DFT results

| Formula | Symmetry | Method | Result |
|---|---|---|---|
| Cs2N2Br | C2/m, No. 12 | r2SCAN+rVV10 shifted to the HSE06 gap | refractive index n at 11° from [100] (λ = 589 nm) 0.20; refractive index n at 11° from [010] (λ = 589 nm) 0.11; n(589 nm, E ⊥ ab) 1.64 |
| C18H18CuN8O16 | P-1 | r2SCAN+rVV10 shifted to the HSE06 gap | refractive index n at 42° from [100] (λ = 589 nm) 1.61; refractive index n at 11° from [010] (λ = 589 nm) 1.96; refractive index n for 589 nm light polarised at 48° to the c axis 2.22 |
| C16H18BrNO2 | P21 | r2SCAN+rVV10 shifted to the HSE06 gap | refractive index n for 589 nm light polarised at 32° to the c axis 1.64; refractive index at 589 nm for light polarized along b 1.79; refractive index n at 42° from [100] (λ = 589 nm) 1.89 |
| TlAlMo2O8 (thallium aluminum molybdate) | P-3m1, No. 164 | r2SCAN shifted to the HSE06 gap | RI at 589 nm (polarization ⊥ c) 1.97; index of refraction along c at a wavelength of 589 nm 2.01 |
| MnInCl6 | C2, No. 5 | r2SCAN+U+rVV10 shifted to the HSE06 gap | refractive index n for 589 nm light polarised at 45° to the c axis 1.95; refractive index at 589 nm for light polarized along b 1.99; refractive index n at 28° from [100] (λ = 589 nm) 2.26 |
| KCo(SO4)2 | P-1, No. 2 | r2SCAN+U shifted to the HSE06 gap | refractive index n at 54° from [100] (λ = 589 nm) 1.77; refractive index n at 44° from [010] (λ = 589 nm) 1.87; refractive index n at 37° from [100] (λ = 589 nm) 2.10 |
| Na2LiBO3 | C2, No. 5 | r2SCAN shifted to the HSE06 gap | refractive index n for 589 nm light polarised at 41° to the c axis 1.52; refractive index at 589 nm for light polarized along b 1.57; refractive index n at 30° from [100] (λ = 589 nm) 1.57 |
| C13H14N2 | P-1 | r2SCAN+rVV10 shifted to the HSE06 gap | refractive index n at 40° from [100] (λ = 589 nm) 1.62; refractive index n at 45° from [010] (λ = 589 nm) 1.86; refractive index n for 589 nm light polarised at 11° to the c axis 2.04 |
| C17H15NO4 | P1, No. 1 | r2SCAN+rVV10 shifted to the HSE06 gap | refractive index n for 589 nm light polarised at 37° to the c axis 1.58; refractive index n at 28° from [100] (λ = 589 nm) 1.98; refractive index n at 46° from [010] (λ = 589 nm) 2.05 |
| BiHfNbO6 | P4_2nm, No. 102 | r2SCAN shifted to the HSE06 gap | RI at 589 nm (polarization ⊥ c) 2.36; index of refraction along c at a wavelength of 589 nm 2.49 |
| Bi2Se3 (dibismuth triselenide) | C2/m, No. 12 | r2SCAN+rVV10 shifted to the HSE06 gap | refractive index n for 589 nm light polarised at 33° to the c axis 4.17; refractive index n at 37° from [100] (λ = 589 nm) 5.04; refractive index at 589 nm for light polarized along b 5.42 |
| Na4CuAuAs2 | C2/m | r2SCAN shifted to the HSE06 gap | n(589 nm, E ⊥ ab) 1.63; refractive index at 589 nm for light polarized along b 2.94; a-axis refractive index at 589 nm 3.95 |
| Sr2ScPuO6 | P2_1/c, No. 14 | r2SCAN shifted to the HSE06 gap | RI at 589 nm (close to the ab-plane normal) 2.08; refractive index at 589 nm for light polarized along b 2.08; refractive index n at 7° from [100] (λ = 589 nm) 2.10 |
| MgGaON | Pca2_1, No. 29 | r2SCAN shifted to the HSE06 gap | a-axis refractive index at 589 nm 2.00; refractive index at 589 nm for light polarized along b 1.97; index of refraction along c at a wavelength of 589 nm 2.03 |
| C8H5F3N2 | P3_2, No. 145 | r2SCAN+rVV10 shifted to the HSE06 gap | RI at 589 nm (polarization ⊥ c) 1.87; index of refraction along c at a wavelength of 589 nm 1.63 |
| C2H4N6O | Pnn2, No. 34 | r2SCAN+rVV10 shifted to the HSE06 gap | a-axis refractive index at 589 nm 1.78; refractive index at 589 nm for light polarized along b 1.72; index of refraction along c at a wavelength of 589 nm 1.64 |